Computed values

[r2SCAN on r2SCAN+rVV10 geometries] bare (010)-oriented β-Ga2O3 surface, Cl atom (in Cl3Hf; bonded to Hf, and to Ga of the surface; one of 2 alike) of the adsorbed product of the step HfCl4 → HfCl3* + Cl*, surface coverage 0.73 nm⁻² (remark: the surface is metastable, as it has a lower form; the product may have lower forms): Bader charge of Cl (ground state) = -0.62 e, Bader charge of Cl (with the core hole, counting its charge) = 0.05 e, adsorbate's gain of Bader electrons with the core hole (which overstates the charge transfer) = 0.30, range of the initial-state Cl 2p3/2 shifts over the like atoms (highest less lowest) = 0.06 eV
[rev-vdW-DF2] atomic N adsorbed on bare Ir(111), coverage 0.98 per nm²: shortest bond from adsorbate N to surface Ir = 1.95 Å
[BEEF-vdW on rescaled rev-vdW-DF2 geometries] single platinum atom substituted into the rhodium lattice 1.2 Å beneath the (110) face (remark: the same calculation in rev-vdW-DF2 missed its lab check on pure metals): substitution energy (Pt taken from solid Pt, Rh returned to solid Rh) = -0.14 eV, segregation energy (from the like site 5.2 Å deep, negative if this site is favored) = -0.11 eV
[r2SCAN on r2SCAN+rVV10 geometries] Mo(110) (clean surface), surface Mo atom (bonded to H and 10 Mo; level with the adsorbate-free surface's top heavy atom; one of 2 alike) beside reacted HexSH (split into C6H13S (on Mo) and H (on Mo)), surface coverage 0.89 nm⁻² (remark: other products may be lower): Bader charge of Mo (ground state) = 0.08 e, Bader charge of Mo (with the core hole, counting its charge) = -0.36 e
[rev-vdW-DF2] adsorbed NH2NH on Ru(0001) (cyclopentadienyl precoverage 1.3 nm⁻²), A = 1.59 nm²: net Bader charge on the adsorbate = -0.31 e, work function change on adsorption = -0.48 eV, highest harmonic wavenumber of the adsorbate = 3348 cm-1
[DFT (LDA)] gallium- and tantalum-doped TiO2 anatase (4 Ga and 4 Ta in place of titanium in 8 formula units), most stable ordering identified (P2/c), optimized at zero stress, undistorted anatase axes labeled so that a ≤ b (remark: the same calculation in PBEsol on the r2SCAN+rVV10 structure missed its lab check): optical permittivity along a = 4.47, optical permittivity along b = 4.47, optical permittivity along c = 4.50
[HSE06 on r2SCAN geometries] amorphous InGaZnO_x (In/Ga/Zn molar ratio 1/4/1), In atom (with a share of the trapped electrons; neighbours O at 2.11, 2.22, 2.22, 2.37 and 2.39 Å; nearest metal Ga at 2.77 Å; 1.86 Å from the defect) at an O vacancy holding one H (charge -1; as H on metal; the missing O was bonded to 1 In and 2 Ga; nearest metals Ga at 1.4 Å, In at 1.9 Å, Ga at 2.1 Å, In at 3.4 Å and Ga at 3.5 Å) (remark: such values missed their lab check, which had only other elements; a learned potential made the glass; metals trap two of the electrons, and in HSE06 such forms are almost never as stable as charge +1): quadrupole coupling C_Q of ¹¹⁵In = -284 MHz, field-gradient asymmetry η = 0.74
[DFT (LDA)] wurtzite-phase Al0.67Sc0.33N in which 2.08% of the anions are replaced by carbon and 2.08% by oxygen, zero stress, one Al32Sc16CN46O special quasirandom structure (SQS), single-domain (remark: the same calculation in r2SCAN+rVV10 missed its lab check): piezoelectric constant d33 = 31.8 pm/V, piezoelectric constant d31 = -11.2 pm/V, piezoelectric constant d15 = -2.5 pm/V, piezoelectric constant d33,f of a clamped film (along c) = 15.27 pm/V
[DFT-r2SCAN] amorphous InGaZnO4 of low density (5.53 g/cm³), O atom (bonded to 1 In and 2 Ga; 2.87 Å from the defect) at an O vacancy holding one H (charge +1; as H on metal; the missing O was bonded to 4 In; nearest metals In at 2.2 Å, In at 2.3 Å, In at 2.5 Å, In at 2.5 Å and Ga at 3.5 Å) (remark: not checked against measurements; a learned potential made the glass; without the cell's charged background, about 0.2 eV higher per unit of positive charge; with the core hole its sign may differ): initial-state O 1s binding-energy shift (relative to its element's mean in the defect-free film) = 0.85 eV, initial-state O 1s binding-energy shift (relative to the same atom without the defect) = 0.15 eV
[CCSD(T)//ωB97X-D3(BJ)] gas-phase reaction e + RhF → F⁺ + Rh + 2e (remark: not checked against measurements; a ground state's spin is unsure; an atom's spin-orbit lowering may be too small): thermochemical threshold energy at 0 K = 21.28 eV
[ωB97X-D3(BJ)] gaseous VOF3⁻, doublet, anion of: trifluorooxovanadium: Hirshfeld charge on the V atom = 0.46 e, Hirshfeld charge on the O atom = -0.43 e, Hirshfeld charge on each F atom = -0.34 e, Hirshfeld spin population on the V atom = 0.95, Hirshfeld spin population on the O atom = -0.06, Hirshfeld spin population on each F atom = 0.03
[scalar-relativistic LDA] Li–Lu pair (neutral atoms, isolated), ΔE = E_pair − ΣE_atom, lowest electronic state identified (remark: not checked against measurements): interaction energy (1.5 Å apart) = 3.989 eV, interaction energy (1.6 Å apart) = 2.721 eV, interaction energy (1.8 Å apart) = 1.173 eV, interaction energy (2 Å apart) = 0.297 eV, interaction energy (2.2 Å apart) = -0.197 eV, interaction energy (2.4 Å apart) = -0.428 eV